formula  symmetry  case  method  Δμ_tot of the cell upon incorporation of a single O atom [Bohr magnetons]
Ca5Ga2  C2/c  O at an interstitial site  DFT (r2SCAN)  1.62
NbGe2  I4/mmm  O at an interstitial site  DFT (r2SCAN)  0.00
Nb5In  P4/mmm  O at an interstitial site  DFT (r2SCAN)  0.00
Hf2ReIr  Amm2  interstitial O  DFT (r2SCAN)  0.00